DFT results

[DFT (PBE)] HfZr2S6, neutral missing Zr atom (v_Zr) in a sheet, 27-atom supercell, elemental reference states (remark: doubtful: it includes the strain energy of another functional's geometry): E_f = 6.94 eV
[r2SCAN meta-GGA] bcc Mo: density of states within about 0.2 eV of the Fermi energy = 0.566 states/eV per atom, mean Fermi speed = 8.292 10⁵ m/s
[DFT (PBE)] α-Zr (P63/mmc), neutral N interstitial, 36-atom cell: maximum host-atom displacement = 0.026 Å
[MACE-MPA-0 (machine-learned potential)] triclinic BiSbAs2O10 (P-1, triclinic): formation energy = -1.25 eV/atom